According to r²SCAN+rVV10, C₁₀H₁₆Br₄Se (#15) has an EFG Vzz (Se) of 35.4 ×10²¹ V/m² and an electric field gradient asymmetry η at the selenium nucleus of 0.89. According to r2SCAN, As4 Hf1 Ni2 Pd2 Ti2 (#6) has an EFG Vzz (Hf) of -6.35 ×10²¹ V/m², an electric field gradient asymmetry η at the hafnium nucleus of 0.06, a Hf NQCC (absolute value) of 518 MHz and a highest Hf NQR frequency of 111 MHz. At the r2SCAN level, Rh1 Sc2 Y1 (#71) shows an EFG Vzz (Rh) of -9.14 ×10²¹ V/m² and an electric field gradient asymmetry η at the rhodium nucleus of 0.38. At the r2SCAN level, Mn2Co4GaAl (P4/mmm) shows an EFG Vzz (Co) of -0.41 ×10²¹ V/m², an electric field gradient asymmetry η at the cobalt nucleus of 0.95, a Co NQCC (absolute value) of 4.12 MHz, a highest Co NQR frequency of 0.797 MHz, an EFG Vzz (Ga) of 0.18 ×10²¹ V/m² and an electric field gradient asymmetry η at the gallium nucleus of 0.00. According to r²SCAN+rVV10, C1 La6 P2 (#14) has an EFG Vzz (C) of 0.36 ×10²¹ V/m², an electric field gradient asymmetry η at the carbon nucleus of 0.55, an EFG Vzz (P) of -1.88 ×10²¹ V/m² and an electric field gradient asymmetry η at the phosphorus nucleus of 0.27. According to r2SCAN, Nb2 Ta5 W1 (#55) has an EFG Vzz (Nb) of -4.79 ×10²¹ V/m², an electric field gradient asymmetry η at the niobium nucleus of 0.58, a Nb NQCC (absolute value) of 37.1 MHz, a highest Nb NQR frequency of 6.01 MHz, an EFG Vzz (W) of 4.13 ×10²¹ V/m² and an electric field gradient asymmetry η at the tungsten nucleus of 0.34. According to r2SCAN, Hf2MoRu (P4/mmm) has an EFG Vzz (Hf) of -4.19 ×10²¹ V/m², an electric field gradient asymmetry η at the hafnium nucleus of 0.84, a Hf NQCC (absolute value) of 341 MHz, a highest Hf NQR frequency of 67.6 MHz, an EFG Vzz (Mo) of -2.55 ×10²¹ V/m² and an electric field gradient asymmetry η at the molybdenum nucleus of 0.00. At the r2SCAN level, F6 K2 Mg1 Na1 (#225) shows an EFG Vzz (K) of 0.00 ×10²¹ V/m², an EFG Vzz (Na) of 0.00 ×10²¹ V/m², an EFG Vzz (Mg) of 0.00 ×10²¹ V/m², an EFG Vzz (F) of -2.96 ×10²¹ V/m² and an electric field gradient asymmetry η at the fluorine nucleus of 0.00. At the r²SCAN+rVV10 level, C₁₂H₁₄N₂O₆P₂Zn (#2) shows an EFG Vzz (Zn) of -2.37 ×10²¹ V/m², an electric field gradient asymmetry η at the zinc nucleus of 0.99, a Zn NQCC (absolute value) of 6.98 MHz and a highest Zn NQR frequency of 1.85 MHz. According to r2SCAN, Er1 Ga4 Ni1 (#63) has an EFG Vzz (Ni) of -1.71 ×10²¹ V/m², an electric field gradient asymmetry η at the nickel nucleus of 0.40, a Ni NQCC (absolute value) of 6.71 MHz and a highest Ni NQR frequency of 3.44 MHz. According to r2SCAN, La2 Ru1 Y1 (#63) has an EFG Vzz (La) of -7.73 ×10²¹ V/m², an electric field gradient asymmetry η at the lanthanum nucleus of 0.80, a La NQCC (absolute value) of 38.5 MHz, a highest La NQR frequency of 7.69 MHz, an EFG Vzz (Y) of -6.89 ×10²¹ V/m² and an electric field gradient asymmetry η at the yttrium nucleus of 0.82. At the r2SCAN level, strontium selenate (#141) shows an EFG Vzz (Sr) of -3.34 ×10²¹ V/m², an electric field gradient asymmetry η at the strontium nucleus of 0.00, a Sr NQCC (absolute value) of 24.6 MHz, a highest Sr NQR frequency of 4.10 MHz, an EFG Vzz (Se) of -0.78 ×10²¹ V/m² and an electric field gradient asymmetry η at the selenium nucleus of 0.00. According to r2SCAN, Cs4WF10 (I4) has an EFG Vzz (Cs) of 8.29 ×10²¹ V/m², an electric field gradient asymmetry η at the cesium nucleus of 0.65, a Cs NQCC (absolute value) of 0.687 MHz, a highest Cs NQR frequency of 0.141 MHz, an EFG Vzz (W) of 22.3 ×10²¹ V/m² and an electric field gradient asymmetry η at the tungsten nucleus of 0.00. According to r²SCAN+rVV10, Cl7 Cs2 Ge2 Rb1 (#12) has an EFG Vzz (Cs) of -2.01 ×10²¹ V/m², an electric field gradient asymmetry η at the cesium nucleus of 0.21, a Cs NQCC (absolute value) of 0.167 MHz, a highest Cs NQR frequency of 0.036 MHz, an EFG Vzz (Rb) of 0.90 ×10²¹ V/m² and an electric field gradient asymmetry η at the rubidium nucleus of 0.43. According to r²SCAN+rVV10, Pa2 Rb2 Te6 U1 (#12) has an EFG Vzz (Rb) of -3.00 ×10²¹ V/m², an electric field gradient asymmetry η at the rubidium nucleus of 0.09, a Rb NQCC (absolute value) of 9.67 MHz and a highest Rb NQR frequency of 4.84 MHz. According to r²SCAN+rVV10, Fr2 S2 Se1 Sn1 (#12) has an EFG Vzz (Sn) of -14.1 ×10²¹ V/m², an electric field gradient asymmetry η at the tin nucleus of 0.89, an EFG Vzz (Se) of 39.4 ×10²¹ V/m² and an electric field gradient asymmetry η at the selenium nucleus of 0.06. At the r²SCAN+U level, ScCrTeO6 (P-31c) shows an EFG Vzz (Sc) of -0.48 ×10²¹ V/m², an electric field gradient asymmetry η at the scandium nucleus of 0.01, a Sc NQCC (absolute value) of 2.57 MHz, a highest Sc NQR frequency of 0.550 MHz, an EFG Vzz (Cr) of 0.78 ×10²¹ V/m² and an electric field gradient asymmetry η at the chromium nucleus of 0.01. According to r²SCAN+U, Fe1 Mg1 O12 P3 Ti1 (#161) has an EFG Vzz (Mg) of -0.97 ×10²¹ V/m², an electric field gradient asymmetry η at the magnesium nucleus of 0.00, a Mg NQCC (absolute value) of 4.67 MHz, a highest Mg NQR frequency of 1.40 MHz, an EFG Vzz (Fe) of 1.57 ×10²¹ V/m² and an electric field gradient asymmetry η at the iron nucleus of 0.00. At the r2SCAN level, Cs1 K1 O3 Po1 (#164) shows an EFG Vzz (O) of 11.2 ×10²¹ V/m², an electric field gradient asymmetry η at the oxygen nucleus of 0.10, an O NQCC (absolute value) of 6.93 MHz and a highest O NQR frequency of 2.08 MHz. At the r2SCAN level, Al1 Nb1 Y1 (#129) shows an EFG Vzz (Y) of -3.74 ×10²¹ V/m², an electric field gradient asymmetry η at the yttrium nucleus of 0.00, an EFG Vzz (Nb) of -3.27 ×10²¹ V/m², an electric field gradient asymmetry η at the niobium nucleus of 0.00, a Nb NQCC (absolute value) of 25.3 MHz and a highest Nb NQR frequency of 4.22 MHz. According to r2SCAN, Nb1 Ta2 Ti1 (#123) has an EFG Vzz (Ti) of 0.57 ×10²¹ V/m², an electric field gradient asymmetry η at the titanium nucleus of 0.60, a Ti NQCC (absolute value) of 3.43 MHz, a highest Ti NQR frequency of 0.707 MHz, an EFG Vzz (Ta) of -9.27 ×10²¹ V/m² and an electric field gradient asymmetry η at the tantalum nucleus of 0.61. At the r2SCAN level, Ag1 Co1 La2 N1 (#123) shows an EFG Vzz (La) of -23.6 ×10²¹ V/m², an electric field gradient asymmetry η at the lanthanum nucleus of 0.12, a La NQCC (absolute value) of 118 MHz, a highest La NQR frequency of 25.2 MHz, an EFG Vzz (Co) of -7.18 ×10²¹ V/m² and an electric field gradient asymmetry η at the cobalt nucleus of 0.15. According to r2SCAN, Ag1 Sn2 Sr3 (#62) has an EFG Vzz (Ag) of 16.4 ×10²¹ V/m² and an electric field gradient asymmetry η at the silver nucleus of 0.12. According to r2SCAN, B2 Ru5 Y2 Zn1 (#127) has an EFG Vzz (Y) of 10.7 ×10²¹ V/m², an electric field gradient asymmetry η at the yttrium nucleus of 0.55, an EFG Vzz (Zn) of 0.75 ×10²¹ V/m², an electric field gradient asymmetry η at the zinc nucleus of 0.00, a Zn NQCC (absolute value) of 2.21 MHz and a highest Zn NQR frequency of 0.663 MHz.